barium bismuth oxide (BaBi$_2$O$_4$) (C2/m, #12) by r2SCAN → energy of formation -1.8 eV/atom
CuGeAsS (Pmn2$_1$, #31), temperature: 300 by Boltzmann equation in the hybrid HSE06 → mean lattice thermal conductivity at 300 K by the Boltzmann equation in HSE06 8.46 W/(m K), lattice thermal conductivity in its worst direction at 300 K by the Boltzmann equation in HSE06 7.47 W/(m K), ratio of the best direction's lattice thermal conductivity to the worst's at 300 K by the Boltzmann equation in HSE06 1.30, mean width of the phonons, as a share of their frequency, in HSE06 at 300 K 2.0 %, share of the lattice thermal conductivity that is tunnelling between modes at 300 K by the Boltzmann equation in HSE06 1.32 %
manganese aluminum silicide (MnAl$_2$Si) (P4$_2$/mnm, #136), gap: own, wavelength: 365, period: 100, width: 30, height: 75 by Meep, on r2SCAN → wire-grid extinction ratio at 365 nm 21.9 dB, wire-grid transmittance at 365 nm 78 %
intermetallic CsPtTl$_4$ (Pmma, #51) by G0W0@r2SCAN → lifetime of electrons at 2 eV by G0W0 6.77 fs, inelastic mean free path of electrons at 2 eV by G0W0 2.8 nm, inelastic mean free path of electrons at 5 eV by G0W0 0.9 nm, lifetime of holes at 2 eV by G0W0 7.3 fs, inelastic mean free path of holes at 2 eV by G0W0 1.5 nm
In$_2$GeSe (I$\bar{4}$2d, #122) by r2SCAN+rVV10 → bulk modulus 51 GPa
pyrochlore Y$_2$Mn$_2$O$_7$ by r2SCAN with the gap of HSE06, with independent particles → film's extinction coefficient k at 365 nm 0.79, film's refractive index n at 365 nm 3.39
KVO$_2$(SO$_4$) (P2$_1$/c, #14) by r2SCAN+U → net moment 0.0 μB/atom
intermetallic Y$_3$NiGa$_{10}$(102) surface (Pmmm, #47), without spin polarization by r2SCAN → work function 3.8 eV
gallium chromium oxide (GaCrO$_3$) (C2/c, #15) by Boltzmann equation in r2SCAN+U → share of the lattice thermal conductivity that is tunnelling between modes at 300 K by the Boltzmann equation in r2SCAN+U 2.45 %, mean width of the phonons, as a share of their frequency, in r2SCAN+U at 300 K 0.9 %
barium tin sulfide (BaSn$_3$S$_4$) (Pm, #6) by r2SCAN+rVV10 → energy of formation -1.0 eV/atom
AcHgTl (P63mc) by r2SCAN+rVV10 → shear modulus 30 GPa, Young's modulus 76 GPa
TaMoN (P4/nmm) by r2SCAN → bulk modulus 323 GPa
Nb2Se9 (P-1), temperature: 300, mass of: Nb, mass: 180.9 by Boltzmann equation in r2SCAN+rVV10, with Nb's mass set to 180.9 → share of the lattice thermal conductivity that is tunnelling between modes at 300 K by the Boltzmann equation in r2SCAN, with one element's mass changed 9.78 %, share of the heat-carrying phonons' scattering that is by four-phonon collisions at 300 K by the Boltzmann equation in r2SCAN, with one element's mass changed 15.4 %, free path beyond which half of the heat is carried at 300 K by the Boltzmann equation in r2SCAN, with one element's mass changed 28.0 nm, lattice thermal conductivity along a at 300 K by the Boltzmann equation in r2SCAN, with one element's mass changed 1.42 W/(m K), lattice thermal conductivity along b at 300 K by the Boltzmann equation in r2SCAN, with one element's mass changed 1.21 W/(m K), lattice thermal conductivity along c at 300 K by the Boltzmann equation in r2SCAN, with one element's mass changed 1.17 W/(m K)
LiAsF$_6$·3H$_2$O (P6$_3$mc, #186) by the Bethe-Salpeter equation for an X-ray absorption spectrum (on r2SCAN's bands) → cross-section at the first peak of the O K edge by the Bethe-Salpeter equation 3.51 Mb
SbSiSe (P$\bar{1}$, #2) by r2SCAN+rVV10 → lattice thermal conductivity along a at 300 K by the Boltzmann equation in r2SCAN 3.04 W/(m K), lattice thermal conductivity along b at 300 K by the Boltzmann equation in r2SCAN 9.60 W/(m K), lattice thermal conductivity along c at 300 K by the Boltzmann equation in r2SCAN 2.09 W/(m K), free path beyond which half of the heat is carried at 300 K by the Boltzmann equation in r2SCAN 37.5 nm, mean lattice thermal conductivity with one isotope of each element at 300 K by the Boltzmann equation in r2SCAN 4.66 W/(m K), share of the heat-carrying phonons' scattering that is by four-phonon collisions at 300 K by the Boltzmann equation in r2SCAN 11.8 %
intermetallic Ca$_3$Cu$_6$Zn$_2$ (Im$\bar{3}$m, #229) by r2SCAN → width of the hyperbolic range of photon energy 0.00 eV, chroma C* 11, lightness L* 83, redness a* 3, yellowness b* 10, least plasma energy over polarisations 4.34 eV
PoO$_2$ (Fm$\bar{3}$m, #225) by HSE06 → computed least direct gap 4.19 eV, computed band gap with spin-orbit coupling 1.88 eV
yttrium boride (YB$_{12}$) (Fm$\bar{3}$m, #225) by r2SCAN → density 3.46 g/cm³, energy above competing phases -13 meV/atom, cohesive energy 6.27 eV/atom, states at Fermi level 0.07 per eV per atom; vs measured: density = 3.442 g/cm³ (UB12 type, X-ray density)
cesium vanadium iodide (CsV$_2$I$_6$) (P$\bar{3}$1m, #162) by r2SCAN → density 4.10 g/cm³, cohesive energy 2.95 eV/atom, states at Fermi level 0.55 per eV per atom
intermetallic Ti$_2$ZnIn (P4/mmm, #123) by r2SCAN → volume 17 Å³/atom
Hf4CoGa (P4/mcc) by PBEsol → net moment 0.0 μB/atom
lithium vanadium chloride (LiVCl$_4$) (P2/c, #13), temperature: 300 by Boltzmann equation in r2SCAN+rVV10 (remark: without scattering by spins) → mean lattice thermal conductivity in r2SCAN with dispersion forces at 300 K 2.64 W/(m K), lattice thermal conductivity in its worst direction at 300 K by the Boltzmann equation in r2SCAN 0.91 W/(m K), ratio of the best direction's lattice thermal conductivity to the worst's at 300 K by the Boltzmann equation in r2SCAN 4.78
sodium zirconium selenide (NaZr$_4$Se$_8$) (R$\bar{3}$m, #166) by a learned potential, quasi-harmonic to first order, on a structure that the potential relaxed and DFT didn't → mean linear thermal expansion at 300 K by a learned potential 17.8 10⁻⁶/K, mean Grüneisen parameter at 300 K by a learned potential 0.692, thermal pressure coefficient at 300 K by a learned potential 1.05 MPa/K, thermal expansion along a at 300 K by a learned potential 11.2 10⁻⁶/K, thermal expansion along b at 300 K by a learned potential 11.2 10⁻⁶/K, thermal expansion along c at 300 K by a learned potential 31.0 10⁻⁶/K
TaNiAs (Pnma) by r2SCAN+rVV10 → volume 14 Å³/atom
Cu$_2$CoTeO$_6$ (I2$_1$2$_1$2$_1$, #24) by Boltzmann equation in r2SCAN+U+rVV10 (remark: without scattering by spins) → lattice thermal conductivity in r2SCAN+U with dispersion forces at 300 K in the worst direction 2.03 W/(m K), ratio of the best direction's lattice thermal conductivity to the worst's at 300 K by the Boltzmann equation in r2SCAN+U 1.06, mean lattice thermal conductivity at 300 K by the Boltzmann equation in r2SCAN+U 2.09 W/(m K)
hafnium molybdenum nitride (HfMoN$_2$) (P$\bar{6}$m2, #187), (21$\bar{3}$0) slab by r2SCAN → surface energy 2.3 J/m2
intermetallic Y$_2$In$_3$ (Fdd2, #43) by r2SCAN → bulk modulus 65 GPa
Zn$_2$GeS$_4$ (I$\bar{4}$2m, #121) by ensemble Monte Carlo (on r2SCAN's valleys corrected by HSE06) → mean velocity of electrons over their first 50 nm at 100 kV/cm 1.19 10⁷ cm/s, drift velocity of electrons at 100 kV/cm 1.10 10⁷ cm/s
RbClO4 (Pnma) by the Bethe-Salpeter equation (on r2SCAN's bands) → binding energy of the lowest singlet exciton by the Bethe-Salpeter equation 2.677 eV, height of the lowest singlet exciton above the lowest triplet 735.1 meV, separation of the lowest singlet from the first that isn't dark 1187 meV, height of the first bright exciton above the lowest singlet 1187 meV
strontium silver tantalum oxide (Sr$_2$AgTaO$_6$) (P2$_1$/m, #11) by r2SCAN → volume 14 Å³/atom
zinc-blende MgO by r2SCAN → net moment 0.0 μB/atom
silver germanide (Ag$_3$Ge) (I4/mmm, #139), gap: HSE06, wavelength: 248, period: 100, width: 30, height: 150 by Meep, on r2SCAN → wire grid's extinction ratio at 248 nm 16.1 dB, wire grid's transmittance at 248 nm 40 %